Computed values

zinc blende Zn0.67Mg0.33O with Sc on 12.5% of the cation sites and compensating vacancies on 6.25% of the cation sites (stress-free, one quasi-random Zn23Mg16Sc6O48 cell) was studied in HSE06 on r²SCAN+rVV10 geometries (remark: not checked against measurements), where its highest filled level relative to the wurtzite phase's (aligned at the anions) equals -0.38 eV and its lowest empty level relative to the wurtzite phase's (aligned at the anions) equals -0.14 eV.

Within HSE06 on r²SCAN+rVV10 geometries, rock salt-type GaN:Be,Ti (8.33% Be, 8.33% Ti, relative to all cations) (zero stress, one Ga40Be4Ti4N48 special quasirandom structure (SQS)) (remark: not checked against measurements) is found to have a highest filled level relative to the wurtzite phase's (aligned at the anions) of 0.01 eV and a lowest empty level relative to the wurtzite phase's (aligned at the anions) of -0.35 eV.

Within HSE06 on r²SCAN+rVV10 geometries, zb-AlN:Mg,Zr with Mg on 25% and Zr on 25% of cation sites (zero stress, one Al24Mg12Zr12N48 special quasirandom structure (SQS)) (remark: not checked against measurements) is found to have a highest filled level relative to the wurtzite phase's (aligned at the anions) of -0.29 eV and a lowest empty level relative to the wurtzite phase's (aligned at the anions) of -0.67 eV.

rock salt ZnO with Ca on 41.7% of the cation sites (stress-free, one quasi-random Zn28Ca20O48 cell) was studied in HSE06 on r²SCAN+rVV10 geometries (remark: not checked against measurements), where its highest filled level relative to the wurtzite phase's (aligned at the anions) equals 0.19 eV and its lowest empty level relative to the wurtzite phase's (aligned at the anions) equals 0.40 eV.